First-principles data

When an adlayer of RhCp on Rh(211) (slab cell with a surface area of 1.78 nm²) is calculated with optB88-vdW//rev-vdW-DF2 (remark: not checked against measurements), the E_f per adsorbate at 0.6 nm⁻² (average, referenced to Rh(s), CH4(g) and H2(g)) is 4.10 eV, the E_f per adsorbate at 1.1 nm⁻² (average, referenced to Rh(s), CH4(g) and H2(g)) is 4.00 eV, the E_f per adsorbate at 1.7 nm⁻² (average, referenced to Rh(s), CH4(g) and H2(g)) is 4.15 eV, the E_f per adsorbate at 2.2 nm⁻² (average, referenced to Rh(s), CH4(g) and H2(g)) is 4.17 eV, the E_f per adsorbate at 2.8 nm⁻² (average, referenced to Rh(s), CH4(g) and H2(g)) is 4.25 eV and the E_f per adsorbate at 3.4 nm⁻² (average, referenced to Rh(s), CH4(g) and H2(g)) is 4.39 eV.
We ran HSE06 ΔSCF on r2SCAN geometries on an O interstitial neighboring a C dopant on a Si site (O_i–C_Si) in α-quartz SiO2 (charge 0, atom: Si with 4 O at 1.61 to 1.66 Å, 2.7 Å from the defect) (remark: such values missed their lab check; the frozen core may make Si's shifts 10 to 20% too large) and found that its Si 2p core-level shift relative to the perfect crystal is 0.28 eV.
We ran r2SCAN-D4/SMD//B3LYP-D4 on the aqueous cleavage of the Sn-O bond of Sn(CH3)(OH)2-OSn(OH)2CH3 (a cluster model of a tin-oxo resist) by Cl⁻ (3 further explicit waters, etchant at 1 mol/L, a path on which the metal first binds the new group) (remark: this method missed its lab check; includes the metal's uptake of water; the metal may hold too few waters; forms with a further bridge, which can be much lower, were left out) and found that its free energy of the pre-reaction complex with respect to the isolated reactants at 25 °C is -2.1 kJ/mol, its intermediate free energy referenced to the free reactants (bond not yet broken, entering group other than water bonded to the metal, 25 °C) is -36.2 kJ/mol, its ΔG(isolated reactants → transition state 2) for cleavage of the Sn–O bond at 25 °C is -3.2 kJ/mol and its Gibbs free energy change from the separated reactants to the product complex at 25 °C is -16.7 kJ/mol.
When a vanadium dopant on a Sn site in rutile SnO2 in P4_2/mnm, #136 is calculated with DFT-r2SCAN, the Bader charge of the V atom in charge state +1 is 2.43 e and the Bader charge of the V atom in charge state 0 is 2.25 e.
We ran RPBE//rev-vdW-DF2 on the reaction Ru(C2H5)Cp(CO)* → Ru(C2H5)(Cp)* + CO* on Ru(10-15) (remark: the barrier may be far too high, as the path may not begin at the reactant's lowest pose) and found that its activation barrier relative to the adsorbed reactant is 0.46 eV.
When Ga on Cd's site in zinc-blende CdS in F-43m is calculated with DD-RSH-CAM (remark: a further charge may be stable; this method missed its lab check), the highest stable defect charge state is 1 e and the lowest stable defect charge state is 0.00 e.
We ran r2SCAN+rVV10 on HNEt2 adsorbed on bare RuAl(110) (non-dissociative adsorption, θ = 1.00 nm⁻²) and found that its adsorbate net charge from Bader analysis is 0.07 e and its adsorbate-induced work-function shift, Δφ is -1.38 eV.
When the gas-phase dissociation Co(allyl)(CO) → Co(CO) + allyl is calculated with PBE0-D3(BJ)//ωB97X-D3(BJ) (remark: not checked against measurements), the BDE at 0 K is 2.68 eV.
When the reaction In* + F* + HCOOH(g) → In(HCOO)* + HF(g) at a top In atom (originally bonded to 3 O and 3 F) on fluorinated bixbyite In2O3(111) with 3.4 F/nm² (1.78 nm² slab cell) is calculated with ωB97M-V//r2SCAN+rVV10 (remark: not checked against measurements; a state may be metastable), the reaction energy ΔE for taking up the ligand is -0.11 eV.
We ran r2SCAN-D4//rev-vdW-DF2 on solid Ga(C9H19N)(C3HF6O)3 (C9H19N has SMILES CC1(C)CCCC(C)(C)N1, C3HF6O has SMILES [O-]C(C(F)(F)F)C(F)(F)F) (molecular crystal, P21/c symmetry, primitive-cell Z = 4, hypothetical structure with the In analogue as template) (remark: the same calculation in rev-vdW-DF2 missed its lab check on differences between like compounds) and found that its static sublimation energy without vibrational contributions is 127.0 kJ/mol, its enthalpy of sublimation at 298 K, estimated as the static sublimation energy minus 2RT is 122.0 kJ/mol and its D4 dispersion contribution to the static sublimation energy is 74.7 kJ/mol.
We ran r2SCAN+rVV10 on perovskite-phase SrTiO3 with Ba occupying 3 of the Sr sites in 4 formula units (lowest arrangement found, (001) film at +1% biaxial strain, space group Pmm2) (remark: not checked against measurements; for one orientation of the dopants) and found that its maximum atomic displacement of O relative to its ideal position is 0.05 Å.
We ran DFT-r2SCAN on an O atom (bonded to 2 In and 1 Zn; 3.59 Å from the defect) at an O vacancy (charge 0; the missing O was bonded to 2 In and 1 Zn; nearest metals In at 1.8 Å, In at 1.9 Å, Zn at 2.0 Å, Ga at 3.0 Å and Zn at 3.4 Å) in a-InGaZnO4 model prepared by cooling at 3 K/ps (remark: such values missed their lab check; a learned potential made the glass; the sign means little, as η is near 1) and found that its oxygen-17 quadrupolar coupling C_Q is 4.80 MHz and its ηQ is 0.95.